Simulation summary

formula	system	functional	remark	mean cation–O bond length for 2-coordinate O on the lower-vacuum-level side [Å]	mean net Bader charge of O with 2 nearest-neighbor cations at the face with the lower E_vac [e]	mean cation–O bond length for 3-coordinate O on the lower-vacuum-level side [Å]	mean net Bader charge of O with 3 nearest-neighbor cations at the face with the lower E_vac [e]	mean cation–O bond length for 4-coordinate O on the lower-vacuum-level side [Å]	mean net Bader charge of O with 4 nearest-neighbor cations at the face with the lower E_vac [e]
free-standing (211) slab of antipolar orthorhombic (Pbca) Hf0.5Zr0.5O2 with 5 cation layers	indexed with a = 10.0 Å, b = 5.2 Å, c = 5.1 Å, alternating Hf/Zr planes, +1.5% in-plane biaxial strain, unpassivated	r2SCAN+rVV10	not checked against measurements; it may have no barrier to the lower form; only metastable	1.99	-1.26	2.18	-1.34	2.20	-1.34